Task: estimate the r²SCAN result for a neutral Cu interstitial in rock-salt NaCl (space group Fm-3m) (32-atom cell, Na-rich) (remark: doubtful: it includes the strain energy of another functional's geometry).
Answer: formation energy E_f 4.70 eV

Q: What does PBEsol give for neutral interstitial copper (Cu_i) in As3B2Ga (space group No. 156) (24-atom supercell, referenced to the pure elements)?
A: The formation energy E_f is 2.46 eV.

Task: estimate the PBEsol result for neutral interstitial hydrogen (H_i) in HgMgSeTe (space group No. 160) (28-atom supercell, referenced to the pure elements) (remark: doubtful).
Answer: formation energy E_f 1.31 eV

Task: estimate the PBE result for a neutral tungsten-site vacancy (V_W) in MoS2Se2W (space group No. 8) (36-atom supercell, referenced to the pure elements) (remark: doubtful: it includes the strain energy of another functional's geometry).
Answer: formation energy E_f 5.75 eV

Task: estimate the optB86b-vdW result for a neutral tungsten-on-molybdenum antisite (W_Mo) (site 1 of 2) in Mo3S8W (space group No. 187) (48-atom supercell, referenced to the pure elements) (remark: doubtful: it includes the strain energy of another functional's geometry).
Answer: formation energy E_f 0.21 eV

Task: estimate the MACE-MPA-0 (machine-learned potential) result for a neutral titanium-site vacancy (V_Ti) in a sheet of STeTi (in-plane strain ε_xx = ε_yy = +1%, 36 atoms per cell, elemental reference states).
Answer: formation energy E_f 3.83 eV

Task: estimate the PBE result for a neutral oxygen-site vacancy (V_O) (next to 1 Ga and 3 Sc) in Ga3O6Sc (space group No. 164) (30-atom supercell, referenced to the pure elements).
Answer: formation energy E_f 4.88 eV

Task: estimate the r²SCAN result for a neutral germanium-site vacancy (V_Ge) in GeO4Sn (space group No. 30) (24-atom supercell, referenced to the pure elements).
Answer: formation energy E_f 11.76 eV

Task: estimate the SevenNet-l3i5 (machine-learned potential) result for a neutral P vacancy in In3PAs2 (space group P3m1) (24-atom cell, from the pure elements).
Answer: formation energy E_f 1.92 eV

Q: What does SevenNet-0+D3(BJ) (machine-learned potential) give for a neutral Si vacancy in Si2N2O (space group Cmc21) (30-atom cell, from the pure elements)?
A: The formation energy E_f is 12.84 eV.

Q: What does PET-OMat-S (machine-learned potential) give for neutral interstitial hydrogen (H_i) in AgAl (space group No. 156) (silver-rich, 32 atoms/cell)?
A: The formation energy E_f is 0.58 eV.

Q: What does MACE-MPA-0+D3(BJ) (machine-learned potential) give for a neutral phosphorus-on-gallium antisite (P_Ga) in CuAu-ordered AsGa2P (referenced to the elemental phases, 32 atoms per supercell, biaxial ε_∥ = +1% in (001))?
A: The formation energy E_f is 1.92 eV.

Q: What does rev-vdW-DF2 give for a neutral germanium-on-tin antisite (Ge_Sn) in GeO2Sn (space group No. 129) (32-atom supercell, referenced to the pure elements)?
A: The formation energy E_f is 0.42 eV.

Q: What does LDA give for a neutral silicon-on-carbon antisite (Si_C) (next to 3 Nb and 1 Si) in C2NbSi (space group No. 160) (28-atom supercell, referenced to the pure elements) (remark: doubtful: it includes the strain energy of another functional's geometry)?
A: The formation energy E_f is 1.59 eV.

Q: What does MACE-MPA-0 (machine-learned potential) give for a neutral silicon-site vacancy (V_Si) (site 5 of 5) in GeSi14Sn (space group No. 111) (32-atom supercell, referenced to the pure elements)?
A: The formation energy E_f is 2.19 eV.

Task: estimate the MACE-MPA-0 (machine-learned potential) result for a neutral oxygen-site vacancy (V_O) (site 5 of 8) in HfO8Ti3 (space group No. 6) (24-atom supercell, referenced to the pure elements) (remark: doubtful).
Answer: formation energy E_f 5.88 eV

Task: estimate the PET-OMat-S (machine-learned potential) result for a neutral tantalum-on-niobium antisite (Ta_Nb) (site 2 of 3) in HfN6Nb3Ta2 (space group No. 6) (24-atom supercell, referenced to the pure elements).
Answer: formation energy E_f -0.10 eV

Task: estimate the SevenNet-l3i5 (machine-learned potential) result for a neutral O vacancy (next to 3 Mg and 3 Zn) in Mg3ZnO4 (space group R-3m) (32-atom cell, from the pure elements).
Answer: formation energy E_f 5.18 eV

Q: What does PBEsol give for a neutral niobium-on-yttrium antisite (Nb_Y) (site 1 of 2) in NbO8TaY2 (space group No. 5) (24-atom supercell, referenced to the pure elements)?
A: The formation energy E_f is 5.43 eV.

Q: What does LAK give for a neutral silicon-on-germanium antisite (Si_Ge) in GeSiSn2 (space group No. 115) (32-atom supercell, referenced to the pure elements) (remark: doubtful: it includes the strain energy of another functional's geometry)?
A: The formation energy E_f is 0.19 eV.

Q: What does PBEsol give for a neutral antimony-site vacancy (V_Sb) in BaCd2Sb2 (space group No. 164) (30-atom supercell, referenced to the pure elements) (remark: doubtful: it includes the strain energy of another functional's geometry)?
A: The formation energy E_f is 2.82 eV.

Q: What does PBEsol give for a neutral Cu vacancy in Al2Cu (space group P-3m1) (27-atom cell, Al-rich) (remark: doubtful)?
A: The formation energy E_f is 0.57 eV.

Task: estimate the PBE result for a neutral arsenic antisite on the bromine site (site 1 of 2) in CrAsBr (space group R3m) (vs. pure elements, 24 atoms/cell) (remark: doubtful: it includes the strain energy of another functional's geometry).
Answer: formation energy E_f 1.68 eV

Q: What does LDA give for a neutral bromine-on-lead antisite (Br_Pb) in lead bromide (space group No. 186) (bromine-rich, 24 atoms/cell) (remark: doubtful: it includes the strain energy of another functional's geometry)?
A: The formation energy E_f is 0.66 eV.